DFT results

cubic GaSb, Te_Sb defect; DD-RSH-CAM (remark: this method missed its lab check); highest stable charge 1 e; lowest stable charge 0.00 e
anatase TiO2 (I41/amd), Cu on Ti's site, charge 0, spin 3/2, about C2v symmetry, nucleus: O with 2 Ti at 1.92 Å and 1 Cu at 1.97 Å, 1.97 Å from the atom with the most spin; r2SCAN on HSE06 geometries (remark: a lower, rearranged state exists; the sign means little, as η is near 1); quadrupole coupling eQVzz/h of ¹⁷O -3.51 MHz
amorphous Si3N4 surface with 4.3 NH2 nm⁻² and 4.3 NH nm⁻², reaction N-H* + Mo(MeCp)(CO)2(NO) → N-Mo(CO)2(NO)* + MeCpH (Mo(MeCp)(CO)2(NO) = dicarbonyl(methylcyclopentadienyl)(nitrosyl)molybdenum) at a full inhibitor layer of acetic acid (bound by AcOH + NH2* → C2H3O2* + NH3; 4.3 per nm²), less one molecule per cell,, 1.16 nm² cell, gas at 10 Pa; transition-state theory on optB88-vdW//r2SCAN+rVV10 (remark: not checked against measurements; its edge-sharing tetrahedra may be unusually reactive; one patch of a glass that a learned potential made; the slab has a lower form; with estimated vibrations); log10 of the net rate per site in s⁻¹, ignoring competing reactions (150 °C) -16.8; log10 of the net rate per site in s⁻¹, ignoring competing reactions (250 °C) -14.1; log10 of the net rate per site in s⁻¹, ignoring competing reactions (350 °C) -12.2
an adlayer of acac on Ir(111), 1.03 nm² cell, acac: acetylacetonate; rev-vdW-DF2 (remark: not checked against measurements); mean formation energy per adsorbate (1.0 per nm², against CH4(g), H2O(g) and H2(g)) 4.19 eV; mean formation energy per adsorbate (1.9 per nm², against CH4(g), H2O(g) and H2(g)) 4.14 eV; mean formation energy per adsorbate (2.9 per nm², against CH4(g), H2O(g) and H2(g)) 4.45 eV; mean formation energy per adsorbate (3.9 per nm², against CH4(g), H2O(g) and H2(g)) 4.56 eV
Σ17 (223) symmetric tilt CSL boundary about the [1-10] axis in fcc Cu; DFT-r2SCAN (remark: not checked against measurements; may depend on the cell's size); work of separation 2.77 J/m²
amorphous In-Ga-Zn-O (In:Ga:Zn = 3:1:2), O atom (bonded to 1 In and 2 Ga at 1.85 to 2.22 Å), defect-free, quenched sample 1; r2SCAN with semicore states (remark: such values missed their lab check; a learned potential made the glass); quadrupole coupling C_Q of ¹⁷O 6.13 MHz
tetragonal Al3Zr, (100) top surface, current along [010], single crystal with fully diffuse surfaces, D023 structure; r2SCAN + a Boltzmann size-effect model (remark: not checked against measurements; its bulk resistivity comes from a calculation that missed its lab check); thin-film resistivity at 295 K (5 nm thick) 22.0 μΩ cm; thin-film resistivity at 295 K (10 nm thick) 15.9 μΩ cm; thin-film resistivity at 295 K (20 nm thick) 12.3 μΩ cm
gas-phase dissociation GeCp(OH) → Ge(OH) + Cp; r2SCAN-D4//ωB97X-D3(BJ) (remark: not checked against measurements); bond dissociation energy at 0 K 2.75 eV
Ru7B3 (P63mc), r2SCAN structure; DFT-PBEsol; mean Fermi velocity 2.05 ×10⁵ m/s
MoCl5 on Si-terminated tetragonal MoSi2(112) at an initial Si adatom coverage of 16.9 × 10¹⁴ cm⁻², 1.24 nm² cell; RPBE//rev-vdW-DF2 (remark: the same calculation in rev-vdW-DF2 missed its lab check on clean surfaces; the surface itself rearranges; the layer rearranges into a lower form than its reference; an adsorbed state may be short-lived; the layer has a lower arrangement that the search missed); change in adsorption energy from the clean surface (positive if weaker) 0.09 eV
addition reaction WOCl4 + CH3OH → W(CH3O)(OH)Cl4 in the gas phase; transition-state theory with Eckart tunneling on PBE0-D3(BJ)//ωB97X-D3(BJ) (ωB97X-V for some structures) (remark: not checked against measurements; may be far slower at low pressure); log10 of the rate constant in cm³ molecule⁻¹ s⁻¹ (100 °C, high-pressure limit) -22.2; log10 of the rate constant in cm³ molecule⁻¹ s⁻¹ (200 °C, high-pressure limit) -20.7; log10 of the rate constant in cm³ molecule⁻¹ s⁻¹ (300 °C, high-pressure limit) -19.6; log10 of the rate constant in cm³ molecule⁻¹ s⁻¹ (400 °C, high-pressure limit) -18.8
BPSG oxide with atomic ratios B/Si = 3/14 and P/Si = 2/14 (simulation cell Si28B6P4O75), reaction P-O + H2O → P-OH + H-O of one molecule with one P-O bond, at one 1.58 Å bond picked for a low transition state, with the attacked P bonded to 4 O, and the leaving O to 1 P and 1 Si at an angle of 131° to the bond; rev-vdW-DF2 on r2SCAN+rVV10 geometries (remark: barely checked against measurements; the glass is a bond-switching model; other bonds change too; probably about 0.2 eV too low, to judge by coupled cluster on molecules; the highest of 3 saddles; the H passes by way of another atom; includes the molecule's move from another atom, where it may react more easily; a higher saddle may lie on the way); activation barrier (from the molecule's lowest state beside the bond) 1.15 eV
a-InZnO (In:Zn = 2:1), In atom (with a share of the trapped electrons; neighbours O at 2.14, 2.16, 2.20 and 2.42 Å; nearest metal In at 2.80 Å; 2.84 Å from the defect) at interstitial H (charge -1; as a hydroxyl; nearest metals In at 2.5 Å, In at 2.8 Å, In at 2.8 Å, In at 3.1 Å and In at 3.4 Å); LAK on r2SCAN geometries (remark: such values missed their lab check, which had only other elements; a learned potential made the glass; metals trap two of the electrons, and in HSE06 such forms are almost never as stable as charge +1; includes a lasting rearrangement of the glass); quadrupole coupling C_Q of ¹¹⁵In -332 MHz; field-gradient asymmetry η 0.08
Ru(0001) covered by one pseudomorphic Pt monolayer; DFT-PBEsol (remark: the added element's arrangement is assumed); work function 5.6 eV
diamond cubic Si, Sn_Si–C_i complex, charge +1, spin 1/2, about Cs symmetry, nucleus: Si with 1 C at 1.82 Å and 3 Si at 2.34 to 2.40 Å, 1.82 Å from the atom with the most spin; PBEsol on HSE06 geometries (remark: sensitive to the k-mesh); net spin on the atom (in its Voronoi cell) 0.020 electrons
aqueous cleavage of the Si-Si bond of Si(OH)3-SiH2CH3 (a cluster model of carbon-doped silicon) by OH⁻, 3 further explicit waters, etchant at 1 mol/L, associative path; DLPNO-CCSD(T)/CBS//B3LYP-D4 plus ωB97M-V/SMD solvation (remark: this method missed its lab check); Gibbs energy of the reactant complex relative to the separated reactants (25 °C) -10.0 kJ/mol; Gibbs energy of the first transition state relative to the separated reactants (Si-O forms, 25 °C) 39.4 kJ/mol; Gibbs energy of the intermediate relative to the separated reactants (adduct, 25 °C) 20.6 kJ/mol; Gibbs energy of the second transition state relative to the separated reactants (Si-Si breaks and H transfer, 25 °C) 43.3 kJ/mol; Gibbs energy of the product complex relative to the separated reactants (25 °C) -124.3 kJ/mol
NH on Ni-terminated delta-Ni2Si(100), cell setting b < a < c, 1.05 nm² cell; rev-vdW-DF2 (remark: the surface itself rearranges); work function (11.5 per nm²) 3.85 eV; mean Bader charge per adsorbate (11.5 per nm²) -1.16 e; work function (13.4 per nm²) 3.88 eV; mean Bader charge per adsorbate (13.4 per nm²) -1.14 e
adsorbate-free W (110) facet, C atom (in C2H5; bonded to 3 H and C, and to W of the surface) of reacted ZnEt2 (split into C2H5Zn (on W) and C2H5 (on W)), coverage 0.88 per nm²; RPBE ΔSCF on r2SCAN+rVV10 geometries (remark: its lab check passed, but had no case like this; other products may be lower); core-level C 1s binding energy (from the Fermi level, calibrated to one measured line) 284.97 eV
the gas-phase oxidative addition Ru(CO)3 + CH4 → RuH(CH3)(CO)3; PBE0-D3(BJ)//ωB97X-D3(BJ) (remark: the same calculation in ωB97M-V missed its lab check on transition metals' reaction enthalpies); reaction enthalpy at 298 K -56.5 kJ/mol
(In, Ta)-codoped t-HfO2 (P42/nmc) with dopants on 3.12% and 3.12% of cation sites, respectively, stress-free, one quasi-random Hf30InTaO64 cell; DFT-r2SCAN (remark: not checked against measurements; the tetragonal cell is distorted, and is tetragonal only on average; the cell is held, and may deform if free); mean optical permittivity 4.72
free-standing ZrO2 slab (parent phase: monoclinic P21/c, orientation: (-111), cation layers: 5), with 2 × (O replaced by NH) on each face per 44 Å² cell; r2SCAN+rVV10 (remark: not checked against measurements); mean bond length of O bound to 4 cations (at the surface) 2.19 Å; mean Bader charge of O bound to 4 cations (at the surface) -1.37 e
monoclinic HfO2 (P21/c), Sn_Hf–V_O complex, charge 0, on the O site with 3 Hf at 2.04 to 2.14 Å, atom: O with 3 Hf at 2.14 to 2.24 Å and 1 Sn at 2.38 Å, 2.4 Å from the defect; DFT-r2SCAN; Bader charge of O (ground state) -1.34 e; change in the Bader charge of O (from the perfect crystal) 0.01 e
amorphous SiO2 surface bearing 4.1 OH per square nanometer, etch step (*O)3SiF + CF4(g) → (*O)2SiF2 + *OCF3 (CF4 breaking the Si-O back bond), at the Si that starts bonded to F at 1.56, O at 1.61, O at 1.62 and O at 1.63 Å, whose 1.63 Å bond breaks, 1.45 nm² cell; RPBE//r2SCAN+rVV10 (remark: r2SCAN+rVV10 missed its lab check on barriers; one patch of a glass that a learned potential made; one site of one small amorphous model; the surface is metastable, as it has a lower form); activation barrier (from the adsorbed state) 3.27 eV; transition-state energy (relative to the separated reactants) 3.32 eV; reverse barrier 4.42 eV; overall barrier (largest rise from any state to a later one) 3.32 eV
TlCu4S3 (P4/mmm), r2SCAN structure; DFT-HSE06; mean Fermi velocity 3.80 ×10⁵ m/s